DFT results

Task: estimate the MACE-MPA-0 (machine-learned potential) result for Ca4Bi4O8IBrCl2 (Cm) (remark: doubtful: the cell and its end members may not have kept one structure).
Answer: excess enthalpy over a mechanical mixture of Cm Ca4Bi4O8IBr3 and Cm Ca4Bi4O8ICl3 1.308 meV/atom